Simulation summary

Compound  Symmetry  Method  Remark  Highest phonon wavenumber at q = 0 (without LO–TO splitting) [cm-1]
Al₄SbAs₃  No. 156  LDA  without LO-TO splitting  382